Computed values

## unimolecular gas-phase decomposition of BCl₃(AsH₃) to BCl₃ + AsH₃
CCSD(T)//ωB97X-D3(BJ) results
remark: not checked against measurements
bond dissociation energy at 0 K: -0.06 eV

## wurtzite AlN (space group P6₃mc), substitutional P on the N site (P_N), charge +3, spin 1/2, about C1 symmetry, nucleus: Al with 3 N at 1.83 to 1.85 Å and 1 P at 2.51 Å, 2.51 Å from the atom with the most spin
PBEsol on HSE06 geometries results
remark: a lower, rearranged state exists
quadrupole coupling eQVzz/h of ²⁷Al: 20.0 MHz
net spin on the atom (in its Voronoi cell): 0.057 electrons